Crystal & Symmetry & System & Method & Long-wave refractive index by independent particles with spin-orbit coupling & Long-wave birefringence by independent particles with spin-orbit coupling \\
\hline
Ag$_{2}$BeSnTe$_{4}$ & I-4 & gap: HSE06, wavelength: 589, thickness: 500 & r²SCAN with spin-orbit coupling, by independent particles and with the shift to HSE06's gap, at long wavelengths & 3.18 & 0.031 \\
BiZn$_{2}$VO$_{6}$ & P-1 & gap: HSE06, wavelength: 589, thickness: 500 & r²SCAN with spin-orbit coupling, by independent particles and with the shift to HSE06's gap, at long wavelengths & 2.15 & 0.058 \\
CaTe$_{2}$O$_{5}$ & P2$_{1}$/c & gap: HSE06, wavelength: 589, thickness: 500 & r²SCAN with spin-orbit coupling, by independent particles and with the shift to HSE06's gap, at long wavelengths & 1.94 & 0.115 \\